- reaction Pt(acac)2(g) + 16 N2O(g) → Pt(s) + 10 CO2(g) + 7 H2(g) + 16 N2(g), acac: acetylacetonate: r2SCAN+rVV10//rev-vdW-DF2 (remark: this method missed its lab check, putting depositions too far uphill) reaction energy (electronic) -36.86 eV, ΔG_rxn (200 °C, each gas at 1 bar) -49.43 eV, ΔG_rxn (300 °C, each gas at 1 bar) -51.61 eV, ΔG_rxn (400 °C, each gas at 1 bar) -53.84 eV
- α-quartz GeO2, defect pair of hydrogen in an interstitial position and yttrium on the germanium site, charge state 0, C1 symmetry: r2SCAN bond length r(H–O) at the defect centre (72-site cell, one-point Brillouin-zone sampling) 0.987 Å, hydrogen–oxygen contact distance to the closest acceptor in front of the defect's H (supercell of 72 sites, single-k-point sampling) 1.925 Å, net spin magnetic moment 0 μ_B
- crystalline ZnTe (F-43m) containing 6.25 Na_Zn impurities per hundred Zn sites (1.1×10²¹ cm⁻³), periodically arranged neutral impurities, cell dimensions from r2SCAN+rVV10 for the undoped crystal, no spin-orbit interaction: LAK on r2SCAN geometries (remark: not checked against measurements) energy difference between the valence band edge and the Fermi level (E_v − E_F) 0.215 eV, CBM position above E_F 2.369 eV
- NH2-terminated α-cristobalite SiO2(101) at 4.9 NH2 nm⁻², etch step (*O)2SiF2 + HCl(g) → (*O)SiClF2 + *OH (HCl breaking the Si-O back bond; once the site has reacted with 1 HF), computational cell spanning 1.63 nm² in the surface plane: r2SCAN+rVV10 (remark: not checked against measurements; the surface is metastable, as it has a lower form) product energy minus the sum of the isolated reactant energies 0.49 eV, ΔE_r for the best of the sites examined (separated reactants to product) 0.02 eV
- zinc-blende Si0.5Ge0.5, silver on the silicon site, an ordered alloy, charge -2, spin 1/2, about C1 symmetry, nucleus: Ge with 4 Si at 2.40 to 2.41 Å, 3.89 Å from the atom with the most spin: r2SCAN on HSE06 geometries (remark: the isotropic part lacks core polarization) isotropic ⁷³Ge hyperfine constant -14.1 MHz, b(⁷³Ge) (hyperfine tensor with A∥ = a + 2b) -1.82 MHz
- a shorted capacitor of polar (Pca21) Hf0.5Zr0.5O2 (001) between O-ended RuO2(100) electrodes, 8 cation planes thick, ordered alloy, rutile RuO2 strained to fit the film, abrupt single-domain model, polarization counted from cubic fluorite, with 1 O added for each outermost cation at its top interface, polarized toward the top interface: r2SCAN+rVV10 (remark: not checked against measurements; an energy is sensitive to spin; the reference film became distorted at an interface; includes any change in the interface's reconstruction) uncorrected change in energy on oxygen uptake by the stoichiometric interface, with O2 at 0 K as reference -0.13 eV per O added
- pre-reaction complex of the gas-phase protolysis Ni(OH)Cl + H2O → Ni(OH)2 + HCl, triplet multiplicity: ωB97X-D3(BJ) entropy minus the summed entropies of the isolated reactants, all at 1 bar and 298 K -129.6 J/(mol K), Hirshfeld fragment charge (first reactant) -0.21 e, spin density summed over the first reactant's atoms 1.95
- a-Ga-Zn-O (cation ratio Ga:Zn = 1:2), Ga atom (neighbours O at 1.90, 1.91, 1.97 and 2.08 Å; H at 1.59 Å; nearest metal Ga at 2.90 Å; 1.59 Å from the defect) at an O vacancy holding two H (charge +2; as one H on metal and a hydroxyl; the missing O was bonded to 2 Ga and 1 Zn; nearest metals Ga at 1.9 Å, Ga at 1.9 Å, Ga at 2.9 Å, Zn at 3.0 Å and Zn at 3.3 Å): r2SCAN ΔSCF (remark: not checked against measurements; a learned potential made the glass; without the cell's charged background, about 0.2 eV higher per unit of positive charge) E_B(Ga 2p) − ⟨E_B(Ga 2p, defect-free film)⟩ 0.08 eV
- amorphous indium gallium zinc oxide with an atomic ratio of In:Ga:Zn = 1:3:6, Zn atom (bonded to 4 O; 3.52 Å from the defect) at an O vacancy (charge +2; the missing O was bonded to 1 Ga and 3 Zn; nearest metals Zn at 2.0 Å, Zn at 2.1 Å, Zn at 2.1 Å, Ga at 2.5 Å and Zn at 3.2 Å): r2SCAN (remark: such values missed their lab check; a learned potential made the glass) ⁶⁷Zn quadrupolar coupling constant C_Q 17.7 MHz, η (EFG) 0.56
- GaSb, erbium on the gallium site, uncharged, Er shifted off its lattice site, akin to an interstitial next to a vacancy, 1E20 defects per cm³: PBEsol (partly with r2SCAN force constants) + T-matrix and Boltzmann transport (remark: the same calculation in r2SCAN missed its lab check; from a small supercell, whose images affect the defect strongly; the host's gap nearly or wholly closes in this functional) lattice thermal conductivity at 300 K with defect scattering from the mass difference only 19.3 W m-1 K-1, lattice thermal conductivity at 300 K with defect scattering from force-constant changes only 9.76 W m-1 K-1
- gas-phase reaction Mo(cyclo[CH2CHCHCHCHCHCH])(CO)2 + Si(CH3)(OSiH3)3 → Mo(cyclo[CH2CHCHCHCHCHCH])(Si(OSiH3)3)(CH3)(CO)2, second reactant: a molecular model of a methyl; surface modeled: a low-k organosilicate: r2SCAN-D4//ωB97X-D3(BJ) (remark: not checked against measurements) activation enthalpy ΔH‡ at 298 K for the singlet pathway from isolated reactants 14.7 kJ mol⁻¹
- tetragonal SrTiO3, defect pair of hydrogen in an interstitial position and magnesium on the titanium site, charge 0, spin 1/2, about C1 symmetry, nucleus: O with 1 H at 1.82 Å, 1 Ti at 1.86 Å, 1 Mg at 2.07 Å and 3 Sr at 2.71 to 2.92 Å, 2.76 Å from the atom with the most spin: HSE06 (remark: this charge is never the stable one; some of the distortion may be the host's own) ¹⁷O A-tensor eigenvalue of smallest magnitude -2.03 MHz, oxygen-17 hyperfine interaction tensor eigenvalue with the middle absolute value -2.22 MHz, principal component of A(¹⁷O) with the largest absolute value -27.5 MHz, core contribution to the ¹⁷O Fermi contact term 7.19 MHz